Task: estimate the r²SCAN result for the Mn2Co2Ni2SnGe (100) surface (space group No. 38).
Answer: surface energy 1.52 J/m²